First-principles data

Task: estimate the r²SCAN result for Ca3Zn8Al in R3m.
Answer: DOS at the Fermi level 0.39 per eV per atom

Q: What does r²SCAN give for V5Mo in P-3m1?
A: The DOS at the Fermi level is 1.12 per eV per atom.